## (101)-oriented α-cristobalite SiO2 with a single-silanol surface concentration of 4.9 × 10¹⁴ cm⁻², C atom (bonded to 2 H, C and In; one of 3 alike) of intact adsorbed InEt3, adsorbed at a surface density of 0.61 × 10¹⁴ per cm²
r2SCAN on r2SCAN+rVV10 geometries results
net Bader charge of the carbon atom in the ground state: -0.31 e
Bader atomic charge q(C) in the core-hole final state, hole charge counted: -1.12 e
number of electrons gained by the adsorbate on core-hole formation from Bader analysis, which overestimates the charge transfer: 0.06
range of initial-state C 1s core-level shifts among like atoms (max − min): 0.22 eV

## a-In–Ga–Zn–O with cation ratio In:Ga:Zn = 3:2:1, O atom (bonded to 1 In, 2 Ga and 1 Zn at 1.90 to 2.29 Å), no defects, quench #1
DFT (r2SCAN) results
remark: such values missed their lab check; a learned potential made the glass
¹⁷O quadrupolar coupling constant C_Q: 2.99 MHz
quadrupolar asymmetry parameter η_Q: 0.27

## a-In–Ga–Zn–O with cation ratio In:Ga:Zn = 1:1:2, Zn atom (neighbours O at 1.87, 1.88 and 2.06 Å; nearest metal In at 2.81 Å; 2.02 Å from the defect) at an O vacancy (charge +1; the missing O was bonded to 3 In and 1 Zn; nearest metals In at 2.0 Å, Zn at 2.0 Å, In at 2.4 Å, In at 2.8 Å and Zn at 3.7 Å)
HSE06 on r2SCAN geometries results
remark: a learned potential made the glass; this form is never the stable one in HSE06
s contribution to the local spin moment in the PAW sphere: 0.022 electrons
p-electron spin moment of the atom within its PAW sphere: 0.037 electrons
l = 2 spin population in the atom's PAW augmentation sphere: 0.014 electrons

## reaction Ru(dmbd)(CO)* → Ru(dmbd)* + CO* on Ru/Si-terminated CsCl-type RuSi(110), dmbd: 2,3-dimethylbutadiene
optB88-vdW//rev-vdW-DF2 results
remark: the same calculation in rev-vdW-DF2 missed its lab check
E_TS − E_IS, with the adsorbed reactant as initial state: 0.56 eV